GeCl2(NH2)2 + NH3 → GeCl(NH2)3 + HCl (gas-phase protonolysis); ωB97X-D3(BJ); Ge-Cl distance (reacting bond in the first reactant): 2.14 Å; Ge-Cl Mayer bond order (reacting bond in the first reactant): 1.05; Hirshfeld charge on the Ge in the first reactant: 0.49 e; H-N distance (reacting bond in the second reactant): 1.01 Å; H-N Mayer bond order (reacting bond in the second reactant): 1.00